Computed values

We ran r2SCAN+rVV10 on CsSc6Sb2Te7 (P-31m) and found that its net magnetic moment μ is 0.0 μB/atom.